Calculated properties

| crystal | symmetry | system | method | remark | strain normal to the (0001) plane [%] |
|---|---|---|---|---|---|
| TeP2O6F2 | P-3 | +1% biaxial strain in the (0001) plane | HSE06+D3 | - | -1.251 |
| CsVCl3 | No. 194 | ε_biax = +1.5% in the (0001) plane | r²SCAN | doubtful: the run may have ended in a false, metastable or unconverged electronic or spin state | -0.451 |